Compound; System; Functional; Remark; Infrared intensity (per cell, field normal to the surface) [km/mol]
α-cristobalite SiO2(101) surface with 4.9 single silanol groups per nm²; band of the antisymmetric C-H stretch of CH3 bonded to Ga (4 modes per cell) at the reacting site after the step Hf-O-H* + GaMe3 → Hf-O-GaMe2* + CH4 (earlier: HfCl4 binds at O-H and loses Cl as HCl, then H2O replaces the grafted group's Cl with OH, releasing HCl (three times)), simulation cell of 1.6 nm²; GGA-PBEsol; "not checked against measurements; the product may have lower forms"; 7.3